Computed values

Task: estimate the r2SCAN+rVV10 result for the Sb2SeS2(0 1 0) surface [Pnma, #62] (outermost layer Sb2SeS2, subsurface Sb2SeS2, from the bulk band edges).
Answer: electron affinity 4.06 eV

Q: What does r2SCAN+rVV10 with HSE06 band edges give for a Te vacancy (V_Te) in Te4O9 [R-3, #148] (18f (0.02, 0.28, 0.58)) (remark: further charges may be stable)?
A: The transition level above valence band (0/-2) is 1.88 eV, the transition level below conduction band (0/-2) is 1.69 eV, the transition level above valence band (-2/-4) is 2.19 eV and the transition level below conduction band (-2/-4) is 1.38 eV.

Q: What does r2SCAN give for the Ti-vacancy pair (Ti_Mg–V_O) in B1 MgO (remark: Ti_Mg–v_O(+4) may not be converged)?
A: The lowest energy found relative to the nearest pair (charge +4, 3.64 Å apart) is -0.58 eV and the lowest energy found relative to the nearest pair (charge +4, 4.7 Å apart) is -0.71 eV.

Q: What does r2SCAN with HSE06 band edges give for a Se vacancy (V_Se) in Ga2SiSe [I-42d, #122] (remark: further charges may be stable)?
A: The zero phonon line (electron capture at charge +2) is 1.11 eV, the relaxation energy (electron capture at charge +2) is 0.21 eV, the mean phonon energy (electron capture at charge +2) is 13 meV, the lower bound on the Huang Rhys factor (electron capture at charge +2) is 16.2, the classical barrier to nonradiative capture (electron capture at charge +2) is 0.96 eV and the emission peak if radiative (electron capture at charge +2) is 0.90 eV.

Task: estimate the DD-RSH-CAM result for K substituting for Ba (K_Ba) in BaAgSF [P4/nmm, #129].
Answer: transition level above valence band (0/-1) 0.07 eV and transition level below conduction band (0/-1) 3.28 eV

Task: estimate the r2SCAN+rVV10 result for a self-trapped electron in K3BAs2 [C2/c] (remark: no self-trapped carrier was found).
Answer: trapping energy 0.00 eV

Task: estimate the r2SCAN result for the C15 YCo2(1 1 0) surface (outermost layer a half layer of Co, subsurface YCo).
Answer: work function 3.61 eV

Q: What does r2SCAN give for a random alloy of Y3Ru0.75Rh0.25 [Pnma, #62]?
A: The volume is 27.0 Å³ per atom.

Task: estimate the r2SCAN result for the FeCo3Ga2(10-11) surface [P-3m1, #164] (outermost layer a half layer of Ga, subsurface 3 Co).
Answer: work function 4.54 eV

Q: What does HSE06 give for the Ba6Si2O(0 0 1) surface [P21/c, #14] (outermost layer a half layer of O, subsurface 2 Ba, from the bulk band edges)?
A: The ionization energy is 2.27 eV.

Task: estimate the r2SCAN+rVV10 with HSE06 band edges result for F on Se's site in Mg2Cd2TeSe3 [C2] (site 4c at 0.25 0.24 0.26).
Answer: zero phonon line (hole capture at charge -1) 1.42 eV, relaxation energy (hole capture at charge -1) 0.52 eV, mean phonon energy (hole capture at charge -1) 17 meV, lower bound on the Huang Rhys factor (hole capture at charge -1) 29.7, classical barrier to nonradiative capture (hole capture at charge -1) 0.40 eV and emission peak if radiative (hole capture at charge -1) 0.91 eV

Q: What does HSE06 give for the Hf-P pair (Hf_Si–P_Si) in β-Si3N4 [P63/m, #176] (remark: some electrons of Hf_Si–P_Si(-5) may be the host's own; Hf_Si–P_Si(-5) may not be converged)?
A: The net spin moment (charge -5) is 0 μB.